Calculated properties

We ran GGA-PBEsol on Ni replacing Ge in chalcopyrite zinc germanium arsenide (1/8 substitution) (remark: doubtful) and found that its substitution energy is 0.97 eV.
When Ti5Ru4Ga (P4/mmm) is calculated with GGA-PBEsol, the incompressibility is 204 GPa.